Calculated properties

We ran r2SCAN with spin-orbit coupling, by independent particles and with the shift to G0W0's gap on ordered In$_{0.25}$Ga$_{0.75}$N in P6$_3$mc (gap: G0W0, wavelength: 589, thickness: 500) and found that its variation of the optical absorption onset with polarisation (SOC included) is 0.09 eV, its α at 589 nm with spin–orbit interaction is 0.00 per μm, its maximum theoretical photovoltaic efficiency of a 500 nm thick absorber layer including spin-orbit coupling is 12.4 % and its electronic part of the relative permittivity at the IPA level with spin-orbit effects is 5.29.